Q: What does DFT-HSE06 give for Al5N2P2Sb (No. 160) ([11-20] axis strained uniaxially by +2.25%)?
A: The V/N is 17.4 Å3/atom.

Task: estimate the DFT-r2SCAN result for Ti2PbO5 (No. 59).
Answer: V/N 13.7 Å3/atom

Q: What does EAM (force field) give for Al2PdZr2 (No. 127)?
A: The V/N is 19.4 Å3/atom.

Q: What does DFT-r2SCAN give for Cd3STe2 (No. 186)?
A: The V/N is 31.8 Å3/atom.

Q: What does optB88-vdW give for ZnPt4La (No. 187)?
A: The V/N is 19.0 Å3/atom.

Q: What does DFT-PBEsol give for Zn2Cd2CaSe5 (No. 160)?
A: The V/N is 26.8 Å3/atom.

Task: estimate the HSE03 result for Mo10TiTa (No. 12).
Answer: V/N 15.6 Å3/atom

Q: What does DFT-r2SCAN give for TiHfN2O (No. 107) (-0.8% isotropic strain within the (110) plane)?
A: The V/N is 15.5 Å3/atom.